Within HSE, SrCa$_5$Pt$_3$Li$_3$ [Cm] is found to have an energy of formation of -0.53 eV per atom.